At the rev-vdW-DF2 level, the band of the scissor of CH2 bonded to C and N (mixed with the antisymmetric deformation of CH3 bonded to C; antisymmetric deformation of CH3 bonded to N; 2 modes per cell) at the reacting site after the step O-H* + Hf(NEtMe)4 → O-Hf(NEtMe)3* + HNEtMe on Si(100)-(2×1) with coadsorbed OH and H (one pair per dimer, all OH along one edge of the dimer row) (1.2 nm² cell) (remark: the product may have lower forms) shows a harmonic wavenumber (intensity-weighted mean) of 1448 cm-1.
At the PBEsol with a finer k-mesh on r²SCAN+rVV10 geometries level, the short-circuited CoSi2/o-Hf0.5Zr0.5O2/CoSi2 heterostructure (polar Pca2_1 phase, Si-terminated electrodes, all layers (001)-oriented) (8 cation planes thick, ordered alloy, fluorite-type CoSi2 strained to fit the film, abrupt single-domain model, polarization counted from cubic fluorite, with 1 O removed for each outermost cation at its top interface) (remark: not checked against measurements; the electrode is strained by up to 5.1%) shows an energy difference between the polarities (polarized up minus down) of 0.85 J/m².
According to r²SCAN + Boltzmann transport with a constant mean free path, LiPd2Sn (space group Fm-3m) (r2SCAN structure) (remark: this method missed its lab check; the lattice has imaginary phonons at 295 K in one or more functionals; the bands' parts of the mean Hall coefficient nearly cancel, so unequal scattering could change even its sign) has an ordinary weak-field Hall coefficient at 295 K (negative if electron-like) of 0.056 ×10⁻¹⁰ m³/C.
According to harmonic transition-state theory on rev-vdW-DF2, the reaction HF* → F* + H* on Al-terminated θ-CuAl2(001) precovered with 10.9 F per nm² (1.46 nm² cell) (remark: this method missed its lab check on clean surfaces' barriers; the layer has a lower arrangement that the search missed; the barrier may be too high, as the path starts above the reactants' lowest state; the surface itself rearranges; counts from the reactant's rearranged layer; the top may be too high, as its layer is in a higher form than the reactant's; the search may have missed a lower arrangement of the layer; may include a further rebuilding of the surface; any barrier to entering the layer is left out; the saddle is mainly another motion than the bond's breaking) has a log10 of the reaction probability per collision from the gas (300 °C, if the layer doesn't block it) of -2.1.
At the HSE level, Mg on Si's site next to a vacancy of O in alpha-quartz SiO2 (space group P3221) (charge +1, spin 1/2, about C1 symmetry) (remark: HSE06, which gave the structure, may spread the hole too far) shows a net spin on all the Mg atoms of -0.01 electrons, a net spin on all the O atoms of 1.02 electrons and a net spin on all the Si atoms of -0.01 electrons.
At the r²SCAN+rVV10 level, one triplet O2 molecule in glassy HfSiO4 (at one cell's bottleneck, in a ring of 3 Hf, 4 Si and 7 O atoms, centred 1.56 Å from the nearest atom of the undisturbed glass, closest contact O to O 2.44 Å, at the transition state) (remark: a learned potential made the glass; the search can miss sites where the gas takes an electron or reacts) shows a Bader charge of the molecule of -0.10 e, a share of the free molecule's spin that stays on it of 0.93, a bond length in the molecule of 1.235 Å, a largest displacement of an atom of the glass of 0.96 Å and a strain energy of the glass of 1.12 eV.
At the r²SCAN + SOC + Boltzmann transport with a constant mean free path level, Y2Ni2In (space group No. 65) (r2SCAN structure, axes c < a < b) (remark: not checked against measurements) shows a transverse orbital magnetoresistance Δρ/ρ (averaged over three axes, with field times mean free path at 100 T nm) of 1.8 %, a transverse orbital magnetoresistance Δρ/ρ (averaged over three axes, with field times mean free path at 1000 T nm) of 49 %, a longitudinal orbital magnetoresistance Δρ/ρ (averaged over three axes, with field times mean free path at 100 T nm) of 0.69 % and a longitudinal orbital magnetoresistance Δρ/ρ (averaged over three axes, with field times mean free path at 1000 T nm) of 15 %.
At the rev-vdW-DF2 level, the decomposition of the HF adsorbate to F and H adatoms on aluminum-terminated Al3Ti(110) (remark: this method missed its lab check) shows an activation barrier from the adsorbed reactant of 0.15 eV and an energy of the transition state relative to the gas-phase reactant of -0.11 eV.
At the ωB97M-V//ωB97X-D3(BJ) level, gaseous GaMe(OMe) (name: methoxo(methyl)gallium) shows a Ga 4s share of the orbital emptied by vertical ionization of 30 %, a Ga 4p share of the orbital emptied by vertical ionization of 28 %, a C 2p share of the orbital emptied by vertical ionization of 16 %, a O 2p share of the orbital emptied by vertical ionization of 12 %, a share of the orbital emptied by vertical ionization that lies outside the free atoms' occupied shells of 7 % and a root-mean-square radius of the orbital emptied by vertical ionization of 1.8 Å.
At the LAK + Boltzmann transport with a constant relaxation time level, A15 V3Sb (space group No. 223) (r2SCAN structure) (remark: the same calculation in r2SCAN missed its lab check on Hall coefficients for a constant mean free path) shows an ordinary weak-field Hall coefficient at 295 K (negative if electron-like) of 7.06 ×10⁻¹⁰ m³/C.
At the HISS level, an O vacancy near the interface of amorphous HfO2 on amorphous InGaZn4O7 (0.2 Å into the amorphous HfO2 from interface 1) (remark: one site in one model; one charge is only metastable; the defect moves or rebonds away from this site; a lower structure may be missing; the same calculation in HSE06 missed its lab check) shows a transition level above valence band of amorphous InGaZn4O7 (+2/0) of 5.21 eV.
At the r²SCAN+rVV10//rev-vdW-DF2 level, the reaction CH3C(CH2)CCH* → CH2C(CH2)CCH* + H* on Ru/Si-terminated CsCl-type RuSi(110) (remark: not checked against measurements) shows a reaction energy (each species adsorbed separately) of 0.84 eV.
According to LAK on r²SCAN geometries, a Ga atom (bonded to 4 O; 3.75 Å from the defect) at an O vacancy (charge +2; the missing O was bonded to 3 In and 1 Ga; nearest metals In at 2.2 Å, Ga at 2.2 Å, In at 2.4 Å, In at 2.9 Å and Zn at 3.5 Å) in non-crystalline InGaZnO4 (remark: such values missed their lab check; a learned potential made the glass) has a quadrupole coupling C_Q of ⁷¹Ga of -11.7 MHz.
At the r²SCAN-D4//ωB97X-D3(BJ) level, the gas-phase dissociative electron attachment e⁻ + RuMeF3 → RuF3 + CH3⁻ (remark: not checked against measurements; a ground state's spin is unsure) shows a thermochemical threshold energy at 0 K of 2.26 eV.
At the GGA-PBEsol level, B-substituted wurtzite GaN (20.8% cation-site substitution) (stress-free, one quasi-random Ga38B10N48 cell, lowest unconstrained path found for polarization reversal in 48 formula units) (remark: not checked against measurements) shows a switching barrier of 111.6 meV per formula unit.
At the r²SCAN+rVV10//rev-vdW-DF2 level, the reaction IrO(MeCp)* → Ir(MeCp)* + O* on Ir(111) (remark: this method puts whole depositions too far uphill) shows a reaction energy (each species adsorbed separately) of -0.32 eV.